thermal ALD of ruthenium on (0001)-oriented ruthenium by sequential exposure to Ru(acac)2(CO)2 and O2, doses: 10 Pa for 2 s then 100 Pa for 10 s, with 5 s purges, acac: acetylacetonate by a mean-field microkinetic model on r2SCAN+rVV10//rev-vdW-DF2 (worse than guessing on published processes) (remark: this model missed its lab check; the model has no sink for the precursor's carbon, so any that stays limits growth; self-limited growth) → net Ru atom uptake per ALD cycle at 200 °C 1.8 atoms/nm², net Ru atom uptake per ALD cycle at 300 °C 2.3 atoms/nm², net Ru atom uptake per ALD cycle at 400 °C 3.0 atoms/nm²
β-Si3N4(0001) termination carrying 6.0 NH2 + 6.0 NH per nm², Hf atom (in H4HfN2; bonded to 2 N, and to 4 N of the surface) of the adsorbed product of the step N-H* + N-Hf(NH2)3* → (N)2Hf(NH2)2* + NH3 (earlier: HfCl4 binds at N-H and loses Cl as HCl, then NH3 replaces the grafted group's Cl with NH2, releasing HCl (three times)), adsorption density 0.67 nm⁻² by HSE06 ΔSCF on r2SCAN+rVV10 geometries (remark: not checked against measurements; the product may have lower forms; less sure for a transition metal in a compound) → hafnium 4f7/2 core-electron binding energy shift (ΔCEBE) from Hf bonded to 4 Cl in gaseous HfCl4 -4.92 eV
pristine monoclinic ZrO2(-111) slab after adding 1.5 HF per nm² as adsorbate, removal of one surface atom as H2O(g), periodic surface cell, 1.33 nm² in area by r2SCAN+rVV10 (remark: not checked against measurements; an upper bound) → lowest removal energy found among the sites, with any ligands supplied by the surface 2.16 eV
a-SiO2 (4.1 Si-CH3/nm²), reaction aniline → NHPh* + H* (by N-H scission, opening one of the surface's Si-O bonds), 1.45 nm² of surface per supercell by optB88-vdW//r2SCAN+rVV10 (remark: not checked against measurements; may include the release of crowding strain; one patch of a glass that a learned potential made; the slab may have a lower form) → reaction energy before product desorption, relative to the separated reactants -0.42 eV
peroxide center from intrinsic hole trapping in amorphous In2O3 (q = +2), Fermi level at the conduction band minimum, against the perfect film by HSE (remark: a learned potential made the glass; not checked against measurements, and a related check on crystals missed) → standard deviation over sites at the top of the valence band of the formation energy (charge +2) 0.13 eV
gaseous SrCl2, name: strontium dichloride by ωB97X-D3(BJ) → vibrational zero-point energy 0.040 eV
Sb_4 on Si(111):CH3, one CH3 per outermost Si atom, most stable configuration found, no reaction with the surface by HSE06+D3(BJ)//r2SCAN+rVV10 (remark: the same calculation in r2SCAN+rVV10 missed its lab check) → energy gain per atom on clustering of isolated adatoms (positive if clustering is favourable) 2.22 eV, energy released per atom on forming the adsorbed cluster from free gas-phase atoms (positive if exothermic) 2.43 eV, E_2 + E_2 − EN (adsorbed clusters, N the total number of atoms) 3.42 eV
zinc blende GaN with Zn on 4.17% of the cation sites and Ti on 4.17% of the cation sites, stress-free, one quasi-random Ga44Zn2Ti2N48 cell by r²SCAN (remark: not checked against measurements) → a-axis lattice parameter 4.508 Å
SiH4* → SiH3* + H* on the Si-terminated Mo3Si(110) surface by harmonic transition-state theory on optB88-vdW//rev-vdW-DF2 (remark: the same calculation in rev-vdW-DF2 missed its lab check on barriers) → log10(kf/s⁻¹) at 200 °C 10.9, log10(kf/s⁻¹) at 300 °C 11.4, log10(kf/s⁻¹) at 400 °C 11.7, lg(k_rev/s⁻¹) at 300 °C, site-normalised, unit coverages 13.1, log10 of the reactive uptake coefficient per gas-surface collision at T = 300 °C 0.0
reaction Ti(CH3CH(CH3)O)3N* → Ti(CH3CH(CH3)O)3* + N* on N/Ti-terminated TiN(100) by harmonic transition-state theory on r2SCAN+rVV10//rev-vdW-DF2 (remark: the same calculation in rev-vdW-DF2 missed its lab check on barriers; the saddle has no imaginary mode on a rigid slab; a lower minimum than the products' lies just after the saddle) → lg(k_rev/s⁻¹) at 300 °C, site-normalised, unit coverages 11.9
gas-phase dissociative electron attachment e⁻ + GeMeBr → GeBr + CH3⁻ by r2SCAN-D4//ωB97X-D3(BJ) (remark: not checked against measurements) → thermochemical onset at 0 K 2.61 eV
alpha-Al2O3 (R-3c), Ca_{Al}–H_{i} center, charge +2, C1 symmetry, local vibrational mode: the highest of 2, mainly a stretch of O-H by PBEsol at r2SCAN's lattice (remark: rough, as the stretch pulls hard on its neighbours) → harmonic vibrational frequency 3024 cm⁻¹
a-InGaZnO4 (cooling rate 3 K/ps), Ga atom (bonded to 4 O at 1.83 to 1.88 Å) (the lower in coupling of 2 such), pristine structure from quench run 8 by HSE06 on r2SCAN geometries (remark: such values missed their lab check; a learned potential made the glass) → C_Q (e²qQ/h) of ⁷¹Ga -16.3 MHz
Mo(110), with half a layer of O in threefold hollows (2×1), surface Mo atom (bonded to 2 O and 10 Mo, and to Cl of the adsorbate; 1.1 Å below the adsorbate-free surface's top heavy atom) beside reacted MoOCl4 (split into Cl3MoO (on Mo and O) and Cl (on Mo)), coverage 0.89 per nm² by r2SCAN+rVV10 (remark: other products may be lower) → bond length d(Mo-O) 2.06 Å, lower end of the Mo–Mo bond-length range 2.67 Å, longest Mo–Mo bond 3.16 Å, r(Mo_surf–Cl_ads) 2.56 Å
a-InGaZnO (In:Ga:Zn = 1:3:2), O atom (bonded to 1 In and 2 Ga; 3.98 Å from the defect) at an O vacancy (charge +2; the missing O was bonded to 2 In, 1 Ga and 1 Zn; nearest metals In at 2.1 Å, Ga at 2.2 Å, Zn at 2.5 Å, Zn at 3.6 Å and In at 3.6 Å) by HSE06 on r2SCAN geometries (remark: such values missed their lab check; a learned potential made the glass) → ¹⁷O quadrupole coupling C_Q (eQV_zz/h) 4.36 MHz
gas-phase reaction Ta(iPr)F4 → TaHF4 + propene by transition-state theory on ωB97M-V//PBE0-D3(BJ) (remark: not checked against measurements) → log10 of the high-pressure-limit unimolecular rate constant k∞ in s⁻¹ at 200 °C -2.9, log10 of the high-pressure-limit unimolecular rate constant k∞ in s⁻¹ at 300 °C -0.2, log10 of the high-pressure-limit unimolecular rate constant k∞ in s⁻¹ at 400 °C 1.7